Relaxed structures from a DFT study of Na on Zn's site next to Na on Zn's site in ZnS (F-43m)

They can include metastable forms and reference structures, such as a clean host or a free molecule. Learned potentials proposed many of the starting structures, and made any amorphous part.

A periodic cell (Na2S128Zn126), relaxed in HSE06:
256
Lattice="-10.8506 10.8506 10.8506 10.8506 -10.8506 10.8506 10.8506 10.8506 -10.8506" pbc="T T T"
Zn 10.816 10.685 -10.684
Zn 8.314 10.664 -8.149
S 12.212 9.476 -6.78
S 9.495 12.189 -6.829
Zn 8.138 8.12 -5.43
Zn 5.469 10.833 -5.406
Zn 10.85 10.842 -5.442
Zn 8.153 13.53 -5.446
S 6.779 6.777 -4.078
S 12.195 6.783 -4.075
S 4.085 9.494 -4.086
S 9.486 9.494 -4.086
S 6.79 12.215 -4.077
S 9.491 4.044 -4.041
Zn 5.394 2.717 -2.701
Zn 10.864 2.707 -2.692
Zn 16.287 2.762 -2.729
Zn 2.7 5.43 -2.68
Zn 8.127 5.421 -2.711
Zn 13.559 5.428 -2.736
Zn 5.438 8.139 -2.713
Zn 10.84 8.139 -2.72
Zn 2.729 10.837 -2.712
Zn 8.147 10.848 -2.712
Zn 5.431 13.57 -2.71
S 6.77 4.074 -1.353
S 4.092 6.812 -1.355
S 9.493 6.779 -1.361
S 1.368 9.5 -1.361
S 6.795 9.498 -1.363
S 12.169 9.524 -1.366
S 4.086 12.201 -1.368
S 9.479 12.217 -1.359
S 1.372 14.893 -1.371
S 4.059 17.632 -1.356
S 4.05 1.355 -1.346
S 9.497 1.366 -1.341
S 12.235 4.066 -1.346
S 1.421 4.167 -1.259
S 19.708 0.978 -0.719
Zn 5.407 0.006 -0.008
Zn 8.127 2.726 0
Zn 13.584 2.679 -0.015
Zn 2.705 2.752 0
Zn 5.411 5.432 0.006
Zn 10.85 5.421 -0.012
Zn 0.065 5.5 0.032
Zn 8.138 8.135 0.002
Zn 2.745 8.165 0.002
Zn 0.009 10.844 -0.001
Zn 5.449 10.856 0
Zn 10.827 10.869 0.011
Zn 2.722 13.544 -0.005
Zn 0.017 16.23 0.002
Zn 2.695 18.992 -0.004
S 18.23 0.905 0.759
Na 18.028 3.49 0.96
S 1.321 1.344 1.343
S 6.779 1.356 1.342
S 12.214 1.365 1.347
S 14.949 4.115 1.31
S 12.189 6.8 1.345
S 4.084 14.894 1.342
S 1.403 17.562 1.347
S 4.082 4.074 1.381
S 9.499 4.076 1.355
S -1.239 4.203 1.436
S 6.785 6.784 1.361
S 1.4 6.87 1.399
S -1.36 9.509 1.364
S 4.099 9.517 1.365
S 9.485 9.495 1.359
S 1.366 12.2 1.358
S 6.796 12.207 1.358
S -1.355 14.895 1.359
S -1.284 20.059 1.428
Zn 2.695 0.001 2.695
Zn 8.137 0.005 2.689
Zn 13.544 -0.018 2.669
Zn 5.426 2.704 2.703
Zn 10.847 2.719 2.707
Zn 0.016 2.762 2.701
Zn 2.715 5.443 2.708
Zn 8.136 5.429 2.715
Zn 13.537 5.479 2.697
Zn -2.542 5.587 2.723
Zn 5.435 8.142 2.722
Zn 10.834 8.148 2.722
Zn 0.031 8.199 2.727
Zn -2.718 10.856 2.722
Zn 2.736 10.86 2.719
Zn 8.146 10.857 2.73
Zn 0.002 13.544 2.717
Zn 5.434 13.555 2.711
Zn -2.716 16.224 2.734
Zn 2.748 16.232 2.719
Zn 0.098 18.82 2.805
Zn 15.864 3.092 3.125
S 9.493 -4.039 4.045
S 17.643 -1.351 4.032
S 6.773 -1.334 4.039
S -4.023 4.115 4.039
S 12.224 -1.357 4.053
S 14.886 1.327 4.102
S 4.056 1.354 4.05
S 9.505 1.35 4.052
S 6.796 4.043 4.054
S 1.383 4.08 4.089
S 12.224 4.074 4.056
S 4.079 6.784 4.075
S 9.494 6.781 4.079
S -4.083 9.508 4.081
S 1.374 9.534 4.094
S 6.791 9.493 4.083
S 12.189 9.485 4.077
S -1.358 12.205 4.084
S 4.087 12.205 4.082
S 9.484 12.206 4.088
S -4.082 14.893 4.089
S 1.356 14.902 4.068
S 6.756 14.925 4.055
S -1.364 17.563 4.112
S 4.063 17.635 4.059
S -1.311 6.884 4.151
Zn 5.429 -5.408 5.423
Zn 10.817 -5.421 5.437
Zn 2.721 -2.717 5.429
Zn 8.135 -2.686 5.393
Zn 13.562 -2.728 5.427
Zn 5.418 0.01 5.401
Zn 10.85 -0.013 5.409
Zn 2.718 2.706 5.422
Zn 8.143 2.693 5.416
Zn 0.023 5.428 5.429
Zn 5.418 5.381 5.389
Zn 10.851 5.427 5.426
Zn 2.708 8.134 5.416
Zn 8.141 8.141 5.443
Zn 0.005 10.868 5.449
Zn 5.443 10.851 5.443
Zn -2.723 13.547 5.447
Zn 2.716 13.557 5.42
Zn 13.509 2.717 5.479
Zn -5.41 5.479 5.451
Zn -2.721 8.202 5.468
Zn 0.005 16.228 5.458
S 9.397 -6.683 6.716
S 6.739 -3.981 6.737
S 6.791 6.711 6.735
S 14.899 -6.78 6.793
S 12.211 -4.062 6.777
S 9.498 -1.35 6.77
S 4.043 -1.316 6.763
S 6.78 1.349 6.772
S 12.197 1.335 6.791
S 1.336 1.36 6.765
S 9.509 4.043 6.765
S -1.367 4.066 6.753
S 4.069 4.052 6.782
S 14.932 4.075 6.765
S -4.058 6.8 6.799
S 1.362 6.783 6.794
S 12.204 6.782 6.784
S -6.79 9.485 6.799
S -1.347 9.524 6.82
S 4.067 9.476 6.776
S 9.478 9.51 6.824
S -4.086 12.204 6.801
S 1.373 12.211 6.802
S 6.795 12.194 6.816
S 4.049 14.93 6.755
Zn 5.333 7.97 8.04
Zn 8.106 -5.351 8.073
Zn 5.411 -2.651 8.107
Zn 10.854 -2.717 8.134
Zn 2.689 0.018 8.132
Zn 8.138 -0.006 8.129
Zn -0.021 2.706 8.125
Zn 5.421 2.694 8.135
Zn 10.842 2.696 8.147
Zn -2.701 5.421 8.138
Zn 2.68 5.377 8.133
Zn 8.136 5.379 8.121
Zn 13.562 5.427 8.137
Zn 0.007 8.139 8.148
Zn 2.729 10.842 8.139
Zn -5.435 8.148 8.154
Zn 10.838 8.131 8.15
Zn 7.971 10.685 8.173
Zn -2.724 10.869 8.161
Na 10.445 -8.224 8.543
S 6.702 -6.648 9.377
S 3.987 -3.967 9.449
S 6.709 9.209 9.422
S 9.499 -4.049 9.49
S 6.774 -1.342 9.498
S 9.49 1.346 9.499
S 4.054 1.354 9.496
S 1.328 4.044 9.497
S 6.779 4.045 9.493
S -4.068 4.076 9.49
S 4.025 6.712 9.502
S 9.515 6.711 9.474
S -1.352 6.779 9.495
S -4.072 9.495 9.504
S 1.373 9.494 9.503
S 12.165 9.51 9.51
S 4.116 12.189 9.493
Zn 5.415 -5.264 10.68
Zn 5.436 10.664 10.674
Zn 8.157 -2.701 10.832
Zn 8.138 7.995 10.85
Zn 2.717 8.12 10.85
Zn -0.001 10.848 10.841
Zn 2.669 -2.649 10.859
Zn 5.416 0.006 10.855
Zn -2.713 2.726 10.861
Zn 2.691 2.696 10.861
Zn 8.13 2.693 10.858
Zn -5.428 5.429 10.852
Zn -0.002 5.421 10.861
Zn 5.404 5.373 10.854
Zn -2.715 8.135 10.851
S 6.787 -4.06 12.201
S 4.056 -1.343 12.22
S 1.337 1.354 12.224
S 6.768 1.355 12.22
S 4.049 4.043 12.22
S -1.36 4.074 12.218
S 6.761 6.712 12.227
S -4.074 6.784 12.203
S 1.365 6.777 12.21
S -6.796 9.493 12.197
S -1.35 9.498 12.193
S 4.105 9.499 12.196
Zn 0 8.139 13.55
Zn 5.43 -2.698 13.558
Zn 2.696 0.009 13.591
Zn -0.012 2.717 13.594
Zn 5.4 2.693 13.588
Zn -2.719 5.432 13.577
Zn 2.699 5.403 13.582
Zn -5.435 8.142 13.553
Zn 5.429 8.103 13.559
S 4.072 -4.064 14.917
S 4.039 1.362 14.949
S 1.345 4.071 14.939
S 4.07 6.774 14.918
Zn 2.704 -2.698 16.284
Zn 0.023 0.031 16.309
Zn 5.397 0.009 16.292
Zn 2.642 2.684 16.346
Zn -2.713 2.752 16.284
Zn 5.406 5.403 16.289
S 1.309 1.347 17.679
Zn 2.679 0.031 18.965

A periodic cell (Na2S128Zn126, charge -2), relaxed in HSE06:
256
Lattice="-10.8506 10.8506 10.8506 10.8506 -10.8506 10.8506 10.8506 10.8506 -10.8506" pbc="T T T"
S 9.362 9.364 -9.363
Zn 8.119 10.82 -8.12
S 9.486 6.742 -6.742
S 6.742 9.491 -6.743
Zn 5.419 5.421 -5.419
Zn 8.135 8.135 -5.431
Zn 5.407 10.853 -5.408
S 9.496 4.057 -4.058
S 14.913 4.073 -4.071
S 6.781 6.784 -4.067
S 12.21 6.783 -4.071
S 4.056 9.494 -4.057
S 9.499 9.498 -4.08
S 6.783 12.208 -4.068
S 4.075 14.912 -4.076
Zn 5.445 2.741 -2.68
Zn 10.844 2.704 -2.703
Zn 2.708 5.406 -2.709
Zn 8.16 5.447 -2.716
Zn 13.561 5.429 -2.714
Zn 5.424 8.135 -2.713
Zn 10.86 8.151 -2.725
Zn 8.143 10.85 -2.722
Zn 2.706 10.852 -2.707
Zn 5.427 13.566 -2.716
Zn 2.719 16.292 -2.72
S 9.483 1.355 -1.354
S 1.356 4.073 -1.357
S 6.827 4.117 -1.35
S 12.207 4.067 -1.357
S 4.072 6.784 -1.359
S 9.514 6.801 -1.359
S 1.356 9.49 -1.357
S 6.785 9.497 -1.362
S 4.065 12.21 -1.359
S 1.356 14.926 -1.357
S 6.801 14.897 -1.356
S 4.119 17.579 -1.359
S 1.356 20.085 -1.357
S 4.202 1.512 -1.215
Na -0.007 0.033 0.006
Zn 5.421 0.025 0.026
Zn 10.842 0.003 -0.005
Zn 8.128 2.718 0.007
Zn 13.569 2.704 -0.011
Zn 0.004 5.406 -0.005
Zn 10.852 5.429 0
Zn 5.454 5.452 0.003
Zn 2.712 8.126 -0.001
Zn 8.153 8.152 -0.003
Zn 5.418 10.848 -0.009
Zn 0.006 10.852 -0.007
Zn 2.709 13.575 -0.004
Zn -0.007 16.292 0.006
Zn 5.444 16.253 -0.001
Zn 2.698 18.922 -0.015
Zn 2.772 2.781 0.059
S 9.491 -1.352 1.35
S 12.209 1.349 1.347
S 14.918 4.057 1.345
S -1.344 9.494 1.343
S 6.771 12.202 1.344
S 14.93 -1.352 1.351
S 6.814 1.365 1.395
S 17.639 1.362 1.358
S -1.361 4.071 1.36
S 9.5 4.073 1.357
S 4.124 4.163 1.411
S 1.354 6.784 1.359
S 6.804 6.809 1.361
S 12.203 6.783 1.358
S 4.066 9.493 1.353
S 9.5 9.499 1.359
S 1.354 12.21 1.352
S -1.363 14.912 1.362
S 4.073 14.909 1.36
S 1.354 17.579 1.406
S 1.498 1.512 1.489
Zn 10.853 -2.699 2.697
Zn 16.281 -2.716 2.715
Zn 2.739 0.025 2.708
Zn 8.147 0 2.727
Zn 13.572 -0.001 2.706
Zn 0.033 2.74 2.732
Zn 5.431 2.727 2.718
Zn 10.849 2.701 2.702
Zn 16.285 2.706 2.704
Zn -2.707 5.421 2.706
Zn 8.143 5.432 2.715
Zn 13.562 5.406 2.696
Zn 2.716 5.452 2.741
Zn 0 8.135 2.711
Zn 5.429 8.144 2.716
Zn 10.857 8.145 2.729
Zn 2.704 10.848 2.705
Zn -2.695 10.853 2.694
Zn 8.123 10.851 2.703
Zn -0.003 13.566 2.714
Zn 5.423 13.559 2.71
Zn -2.72 16.274 2.719
Zn 2.712 16.253 2.731
Zn -0.024 18.961 2.721
S 9.489 -4.041 4.046
S 12.206 4.046 4.049
S 14.928 6.742 4.029
S -4.03 9.491 4.029
S 9.455 12.216 4.036
S 4.069 -4.071 4.069
S 14.916 -4.067 4.069
S 1.362 -1.359 4.056
S 6.782 -1.358 4.069
S 12.212 -1.354 4.065
S -1.358 1.362 4.062
S 4.108 1.365 4.101
S 9.506 1.352 4.079
S 14.918 1.357 4.067
S -4.064 4.062 4.063
S 1.363 4.117 4.114
S 6.795 4.08 4.082
S -1.354 6.784 4.068
S 4.074 6.809 4.091
S 9.494 6.78 4.068
S 1.351 9.497 4.072
S 6.781 9.492 4.068
S 12.201 9.492 4.081
S -1.355 12.208 4.07
S 4.057 12.202 4.058
S -4.075 14.913 4.074
S 1.357 14.897 4.088
S 6.768 14.93 4.055
Zn 5.42 -5.419 5.422
Zn 2.706 -2.706 5.408
Zn 8.134 -2.707 5.421
Zn 13.563 -2.716 5.426
Zn 0.005 0 5.394
Zn 5.44 0 5.434
Zn 10.859 -0.002 5.432
Zn -2.704 2.706 5.415
Zn 2.72 2.718 5.415
Zn 8.14 2.708 5.427
Zn 13.566 2.715 5.423
Zn -5.418 5.423 5.418
Zn -0.003 5.447 5.447
Zn 5.428 5.432 5.43
Zn 10.851 5.403 5.406
Zn -2.718 8.135 5.422
Zn 8.151 8.147 5.438
Zn 13.587 8.11 5.416
Zn 2.71 8.152 5.44
Zn -5.407 10.82 5.406
Zn -0.009 10.85 5.431
Zn 5.416 10.851 5.41
Zn -2.722 13.557 5.433
Zn 2.714 13.551 5.435
Zn 0.001 16.257 5.441
S -6.65 9.364 6.649
S 9.439 -6.687 6.726
S 12.209 6.729 6.731
S 6.749 12.216 6.742
S 12.209 -4.067 6.778
S 6.759 -4.041 6.776
S 4.063 -1.352 6.778
S 9.497 -1.358 6.784
S 1.359 1.355 6.77
S 6.792 1.352 6.793
S 12.209 1.359 6.785
S -1.345 4.057 6.783
S 4.07 4.073 6.787
S 9.49 4.058 6.777
S -4.03 6.742 6.773
S 1.354 6.801 6.801
S 6.781 6.78 6.781
S -1.367 9.498 6.786
S 4.072 9.499 6.787
S 9.497 9.479 6.784
S -4.076 12.213 6.779
S 1.354 12.2 6.79
S -6.778 14.922 6.777
Zn 10.791 -8.07 8.078
Zn 8.109 -5.399 8.134
Zn 5.41 -2.699 8.14
Zn 10.851 -2.724 8.138
Zn 2.708 0.003 8.129
Zn 8.145 -0.002 8.146
Zn 0.01 2.704 8.131
Zn 5.415 2.701 8.136
Zn 10.854 2.724 8.141
Zn -2.697 5.406 8.139
Zn 2.713 5.429 8.14
Zn 8.119 5.403 8.138
Zn -5.416 8.11 8.114
Zn 5.442 8.145 8.144
Zn -0.012 8.151 8.147
Na -8.132 10.883 8.131
Zn -2.744 10.85 8.143
Zn 2.721 10.853 8.142
Zn 8.142 10.876 8.111
Zn 5.435 13.569 8.13
Zn 10.865 8.071 8.152
S 9.361 -9.338 9.352
S 6.736 -6.733 9.487
S 4.049 -4.05 9.496
S 9.491 -4.067 9.496
S 6.778 -1.354 9.499
S 1.356 -1.347 9.494
S -1.348 1.349 9.491
S 4.06 1.349 9.496
S 9.498 1.359 9.496
S 6.762 4.046 9.493
S 1.356 4.067 9.494
S 9.444 6.729 9.496
S -1.358 6.783 9.497
S 4.071 6.783 9.49
S -4.082 9.492 9.5
S 1.356 9.503 9.494
S 6.794 9.492 9.488
S 4.08 12.205 9.49
Zn 8.118 -8.11 10.817
Zn 8.139 -2.716 10.85
Zn -0.001 5.429 10.848
Zn 5.409 5.406 10.849
Zn -2.73 8.145 10.843
Zn 2.724 8.151 10.841
Zn 5.456 10.85 10.845
Zn 5.403 -5.404 10.853
Zn 2.703 -2.7 10.862
Zn 0.004 0.003 10.859
Zn 5.419 -0.001 10.859
Zn -2.703 2.701 10.852
Zn 2.702 2.704 10.856
Zn 8.136 2.715 10.853
Zn 8.129 8.11 10.874
S 6.782 -4.067 12.204
S 4.064 -1.352 12.217
S 1.353 1.355 12.218
S 6.78 1.357 12.205
S -1.358 4.073 12.201
S 4.057 4.057 12.205
S 6.742 6.742 12.215
S -4.068 6.78 12.207
S 1.358 6.801 12.187
S -6.785 9.479 12.203
Zn 2.715 5.447 13.541
Zn -5.439 8.147 13.549
Zn 5.428 -2.716 13.568
Zn 2.707 0 13.594
Zn -0.008 2.718 13.573
Zn 5.416 2.706 13.572
Zn -2.715 5.432 13.558
S 4.07 1.362 14.926
S 1.349 4.117 14.874
Zn -0.003 5.452 16.247
Zn -0.027 0.025 16.279
Zn -2.719 2.727 16.269
Zn 2.679 2.74 16.255
S 1.214 1.512 17.499

A periodic cell (Na2S128Zn126), relaxed in DD-r2SCAN (18.4% exact exchange):
256
Lattice="-10.7866 10.7866 10.7866 10.7866 -10.7866 10.7866 10.7866 10.7866 -10.7866" pbc="T T T"
Zn 10.745 10.636 -10.622
Zn 8.26 10.612 -8.102
S 9.44 12.125 -6.79
S 12.141 9.427 -6.742
Zn 8.091 8.08 -5.4
Zn 5.437 10.774 -5.374
Zn 8.106 13.457 -5.416
S 6.739 6.745 -4.055
S 12.123 6.75 -4.053
S 4.061 9.444 -4.062
S 9.43 9.446 -4.064
S 6.751 12.151 -4.053
S 9.436 4.026 -4.017
Zn 5.362 2.708 -2.686
Zn 10.801 2.698 -2.677
Zn 16.196 2.754 -2.711
Zn 2.685 5.405 -2.668
Zn 8.079 5.396 -2.696
Zn 13.48 5.403 -2.721
Zn 5.407 8.097 -2.697
Zn 10.776 8.099 -2.706
Zn 2.713 10.78 -2.697
Zn 8.099 10.791 -2.698
Zn 5.4 13.497 -2.694
S 9.437 6.746 -1.355
S 6.756 9.449 -1.356
S 1.36 9.451 -1.353
S 4.062 12.136 -1.361
S 1.365 14.812 -1.364
S 4.027 1.353 -1.339
S 9.442 1.366 -1.333
S 12.164 4.05 -1.339
S 1.412 4.147 -1.259
S 6.731 4.057 -1.346
S 4.068 6.778 -1.348
S 4.034 17.536 -1.348
S 19.585 0.997 -0.708
Zn 5.376 0.013 -0.008
Zn 2.688 2.742 -0.003
Zn 8.08 2.717 0
Zn 13.505 2.671 -0.017
Zn 5.379 5.406 0.005
Zn 10.787 5.396 -0.013
Zn 0.063 5.471 0.027
Zn 2.728 8.123 0.001
Zn 8.09 8.093 0.001
Zn 0.009 10.787 -0.001
Zn 5.417 10.799 -0.001
Zn 2.706 13.471 -0.006
Zn 0.018 16.142 0
Zn 2.677 18.889 -0.005
S 18.108 0.925 0.768
Na 17.878 3.502 0.998
S 14.868 -1.336 1.338
S 1.313 1.344 1.333
S 6.74 1.355 1.333
S 12.143 1.364 1.339
S 9.443 4.06 1.346
S 14.864 4.096 1.3
S 12.117 6.767 1.336
S 9.429 9.445 1.35
S 1.358 12.135 1.349
S 6.757 12.141 1.349
S -1.346 14.815 1.35
S 4.061 14.812 1.333
S 1.395 17.465 1.338
S 4.057 4.056 1.372
S -1.24 4.175 1.414
S 1.39 6.834 1.388
S 6.745 6.75 1.352
S -1.353 9.46 1.356
S 4.075 9.467 1.356
S -1.278 19.949 1.421
Zn 5.385 -2.686 2.686
Zn 2.678 0.008 2.677
Zn 8.09 0.012 2.673
Zn 13.463 -0.013 2.652
Zn 5.395 2.695 2.686
Zn 10.783 2.71 2.69
Zn 0.014 2.754 2.68
Zn 2.698 5.417 2.69
Zn 8.089 5.405 2.699
Zn 13.459 5.454 2.679
Zn -2.518 5.561 2.702
Zn 5.404 8.101 2.705
Zn 10.771 8.107 2.706
Zn 0.031 8.158 2.71
Zn -2.702 10.8 2.706
Zn 2.721 10.804 2.702
Zn 8.098 10.799 2.713
Zn 0.003 13.472 2.7
Zn 5.404 13.481 2.695
Zn -2.699 16.136 2.716
Zn 2.734 16.142 2.703
Zn 0.098 18.716 2.789
Zn 15.764 3.082 3.113
S 4.041 -4.036 4.035
S 9.438 -4.009 4.022
S 6.734 -1.32 4.015
S 12.152 -1.342 4.029
S 17.538 -1.336 4.008
S 9.45 1.349 4.028
S 4.032 1.353 4.025
S 6.756 4.026 4.029
S -3.997 4.096 4.012
S 12.153 4.057 4.031
S 4.055 6.75 4.049
S 1.349 14.821 4.044
S 6.718 14.842 4.032
S 14.799 1.322 4.077
S 1.373 4.062 4.062
S 9.438 6.75 4.056
S -1.302 6.851 4.126
S 6.752 9.444 4.059
S 12.116 9.437 4.055
S 1.367 9.485 4.069
S -1.35 12.14 4.059
S 4.065 12.14 4.058
S 9.428 12.14 4.062
S -4.057 14.812 4.064
S -1.356 17.465 4.088
Zn 5.4 -5.37 5.392
Zn 10.757 -5.382 5.405
Zn 2.707 -2.694 5.396
Zn 8.088 -2.664 5.361
Zn 13.483 -2.705 5.393
Zn -0.001 -0.001 5.374
Zn 5.387 0.017 5.368
Zn 10.786 -0.007 5.376
Zn 2.702 2.697 5.387
Zn 8.095 2.684 5.383
Zn 13.43 2.707 5.446
Zn 0.024 5.403 5.397
Zn 5.386 5.356 5.356
Zn 10.788 5.402 5.393
Zn -5.376 5.453 5.417
Zn 2.693 8.093 5.383
Zn 8.094 8.103 5.413
Zn -2.706 8.162 5.436
Zn 0.006 10.812 5.417
Zn 5.413 10.795 5.411
Zn -2.707 13.474 5.414
Zn 2.702 13.484 5.388
Zn 0.005 16.138 5.426
S 9.349 -6.64 6.678
S 6.701 -3.953 6.7
S 12.14 -4.03 6.736
S 4.02 -1.301 6.723
S 9.442 -1.336 6.73
S 6.74 1.348 6.732
S 1.328 1.36 6.723
S -1.358 4.05 6.712
S 4.046 4.035 6.74
S 9.454 4.026 6.724
S 14.845 4.057 6.723
S 6.752 6.679 6.694
S 12.132 6.749 6.744
S 4.045 9.427 6.735
S 4.028 14.849 6.716
S 14.813 -6.732 6.751
S 12.126 1.334 6.75
S -4.033 6.767 6.759
S 1.356 6.75 6.753
S -6.752 9.438 6.76
S -1.338 9.476 6.779
S 9.422 9.465 6.787
S -4.061 12.139 6.76
S 1.366 12.146 6.762
S 6.757 12.131 6.776
Zn 8.063 -5.316 8.027
Zn 5.301 7.929 7.992
Zn 10.791 -2.694 8.085
Zn 5.38 -2.629 8.058
Zn 2.673 0.025 8.083
Zn 8.091 0 8.081
Zn -0.02 2.698 8.075
Zn 5.389 2.685 8.086
Zn 10.778 2.686 8.098
Zn -2.684 5.396 8.09
Zn 2.664 5.352 8.084
Zn 8.089 5.355 8.072
Zn 13.483 5.402 8.088
Zn -5.403 8.107 8.105
Zn 0.009 8.099 8.1
Zn 10.775 8.091 8.101
Zn 7.925 10.636 8.131
Zn -2.708 10.812 8.114
Zn 2.716 10.786 8.09
Na 10.367 -8.18 8.509
S 6.676 -6.612 9.33
S 9.444 -4.017 9.433
S 3.964 -3.936 9.392
S 1.31 -1.311 9.428
S 6.734 -1.327 9.442
S 9.434 1.345 9.442
S -1.364 1.366 9.435
S 4.03 1.353 9.439
S 1.32 4.026 9.44
S 6.74 4.028 9.436
S -4.044 4.06 9.433
S -1.342 6.746 9.439
S 4.002 6.679 9.446
S 9.459 6.68 9.417
S 6.669 9.163 9.367
S -4.047 9.445 9.447
S 1.367 9.446 9.446
S 4.093 12.125 9.437
S 12.089 9.465 9.454
Zn 5.387 -5.226 10.608
Zn 5.406 10.612 10.616
Zn 8.109 -2.679 10.767
Zn 2.653 -2.625 10.795
Zn -0.024 0.025 10.797
Zn 5.383 0.013 10.792
Zn -2.697 2.718 10.796
Zn 2.675 2.687 10.796
Zn 8.082 2.685 10.794
Zn 5.373 5.349 10.789
Zn -5.396 5.405 10.788
Zn -0.001 5.396 10.797
Zn 8.091 7.958 10.785
Zn -2.698 8.093 10.786
Zn 2.703 8.08 10.786
Zn 0.001 10.791 10.777
S 6.748 -4.032 12.129
S 4.032 -1.328 12.149
S 6.728 1.354 12.148
S 4.025 4.026 12.147
S -1.351 4.058 12.145
S 1.358 6.745 12.137
S -4.049 6.75 12.131
S -6.756 9.444 12.125
S -1.341 9.449 12.121
S 1.329 1.352 12.151
S 6.722 6.679 12.154
Zn 5.399 -2.676 13.477
Zn 2.68 0.016 13.512
Zn -0.011 2.708 13.514
Zn 5.367 2.684 13.509
Zn -2.702 5.406 13.497
Zn 2.684 5.379 13.501
Zn 0 8.097 13.47
Zn 5.398 8.062 13.479
S 4.048 -4.033 14.828
S 6.727 -1.328 14.844
S 1.338 4.054 14.85
S 4.047 6.741 14.829
S 4.014 1.362 14.863
Zn 2.689 -2.675 16.187
Zn 0.022 0.039 16.215
Zn 5.364 0.016 16.196
Zn -2.694 2.742 16.188
Zn 5.376 5.379 16.192
Zn 2.624 2.678 16.252
S 1.297 1.352 17.58
Zn 2.661 0.039 18.854
